Simulation summary

Calculations on GaBaSi (P-6m2, No. 187) with r2SCAN yield a number of electrons in occupied 5p states per Ba atom of 6.0, an occupied Ba 5p band center relative to the Fermi level of -13.77 eV, a number of electrons in occupied 4s states per Ga atom of 1.1, an occupied Ga 4s band center relative to the Fermi level of -7.29 eV, a number of electrons in occupied 4p states per Ga atom of 2.7 and an occupied Ga 4p band center relative to the Fermi level of -3.10 eV.
Calculations on NiIrSb (P4/nmm) with r2SCAN yield a number of electrons in occupied 5p states per Sb atom of 3.4 and an occupied Sb 5p band center relative to the Fermi level of -5.40 eV.
Calculations on MnKCl3 (P4/mbm, No. 127) with r²SCAN+U yield a number of electrons in occupied 3p states per K atom of 6.0, a mean energy of the filled potassium 3p states measured from the valence band edge of -11.77 eV, a number of electrons in occupied 3d states per Mn atom of 5.2, a mean energy of the filled manganese 3d states measured from the valence band edge of -2.41 eV, a number of electrons in occupied 3p states per Cl atom of 5.7 and a mean energy of the filled chlorine 3p states measured from the valence band edge of -1.73 eV.
With r2SCAN, we obtain for PdRh2Cr (R-3m, No. 166) a number of electrons in occupied 3d states per Cr atom of 4.9, an occupied Cr 3d band center relative to the Fermi level of -2.26 eV, a number of electrons in occupied 4d states per Rh atom of 8.2, an occupied Rh 4d band center relative to the Fermi level of -2.83 eV, a number of electrons in occupied 4d states per Pd atom of 9.3 and an occupied Pd 4d band center relative to the Fermi level of -2.76 eV.
With r²SCAN+rVV10, we obtain for PaTlRb2I8 (P-1, No. 2) a number of electrons in occupied 5f states per Pa atom of 1.7, a mean energy of the filled protactinium 5f states measured from the valence band edge of -1.63 eV, a number of electrons in occupied 5p states per I atom of 5.3 and a mean energy of the filled iodine 5p states measured from the valence band edge of -1.73 eV.
Calculations on GaPdSr2N (P2_1/m, No. 11) with r2SCAN yield a number of electrons in occupied 4d states per Pd atom of 9.5, an occupied Pd 4d band center relative to the Fermi level of -3.06 eV, a number of electrons in occupied 4s states per Ga atom of 1.3, an occupied Ga 4s band center relative to the Fermi level of -6.34 eV, a number of electrons in occupied 4p states per Ga atom of 2.0 and an occupied Ga 4p band center relative to the Fermi level of -2.74 eV.
With r2SCAN, we obtain for La4InN (Cmcm) a number of electrons in occupied 5d states per La atom of 2.0, an occupied La 5d band center relative to the Fermi level of -1.41 eV, a number of electrons in occupied 4f states per La atom of 0.1, an occupied La 4f band center relative to the Fermi level of -1.61 eV, a number of electrons in occupied 5s states per In atom of 1.2 and an occupied In 5s band center relative to the Fermi level of -5.23 eV.
Calculations on Pb3BaBr4F4 (P4mm, No. 99) with r2SCAN yield a number of electrons in occupied 4p states per Br atom of 5.5, a mean energy of the filled bromine 4p states measured from the valence band edge of -1.04 eV, a number of electrons in occupied 2p states per F atom of 5.7 and a mean energy of the filled fluorine 2p states measured from the valence band edge of -3.35 eV.
Calculations on Sc2W4Ga3C3 (C2/c) with r2SCAN yield a number of electrons in occupied 4p states per Ga atom of 2.4, an occupied Ga 4p band center relative to the Fermi level of -3.80 eV, a number of electrons in occupied 2p states per C atom of 3.2 and an occupied C 2p band center relative to the Fermi level of -5.30 eV.
With r2SCAN, we obtain for SnRuY2Si (C2/m, No. 12) a number of electrons in occupied 5p states per Sn atom of 3.0, an occupied Sn 5p band center relative to the Fermi level of -2.41 eV, a number of electrons in occupied 3p states per Si atom of 2.8 and an occupied Si 3p band center relative to the Fermi level of -3.25 eV.
With r2SCAN, we obtain for Pd3Cu3S8 (R-3m, No. 166) a number of electrons in occupied 3d states per Cu atom of 9.5, an occupied Cu 3d band center relative to the Fermi level of -2.96 eV, a number of electrons in occupied 4d states per Pd atom of 8.6, an occupied Pd 4d band center relative to the Fermi level of -4.44 eV, a number of electrons in occupied 3p states per S atom of 4.6 and an occupied S 3p band center relative to the Fermi level of -3.96 eV.
Calculations on VFeNiRu (Pmmm) with r2SCAN yield a number of electrons in occupied 4d states per Ru atom of 7.4 and an occupied Ru 4d band center relative to the Fermi level of -2.93 eV.
With r2SCAN, we obtain for SnCu4Sr (F-43m, No. 216) a number of electrons in occupied 3d states per Cu atom of 9.8, a mean energy of the filled copper 3d states measured from the valence band edge of -2.81 eV, a number of electrons in occupied 5s states per Sn atom of 1.6, a mean energy of the filled tin 5s states measured from the valence band edge of -7.38 eV, a number of electrons in occupied 5p states per Sn atom of 3.6 and a mean energy of the filled tin 5p states measured from the valence band edge of -2.56 eV.
Calculations on Ga2Ni9Co (P4/mmm, No. 123) with r2SCAN yield a number of electrons in occupied 3d states per Co atom of 7.7, an occupied Co 3d band center relative to the Fermi level of -3.02 eV, a number of electrons in occupied 3d states per Ni atom of 8.8, an occupied Ni 3d band center relative to the Fermi level of -2.19 eV, a number of electrons in occupied 4s states per Ga atom of 1.3 and an occupied Ga 4s band center relative to the Fermi level of -7.58 eV.
Calculations on RuMn3Y2Ge4 (P-4m2, No. 115) with r2SCAN yield a number of electrons in occupied 4s states per Ge atom of 1.4, an occupied Ge 4s band center relative to the Fermi level of -9.63 eV, a number of electrons in occupied 4p states per Ge atom of 3.2 and an occupied Ge 4p band center relative to the Fermi level of -3.61 eV.
Calculations on Rb3Ag2RhCl9 (P-3m1) with r²SCAN+rVV10 yield a number of electrons in occupied 4p states per Rb atom of 6.0, an occupied Rb 4p band center relative to the Fermi level of -9.56 eV, a number of electrons in occupied 4d states per Ag atom of 9.6, an occupied Ag 4d band center relative to the Fermi level of -3.20 eV, a number of electrons in occupied 4d states per Rh atom of 7.6 and an occupied Rh 4d band center relative to the Fermi level of -1.93 eV.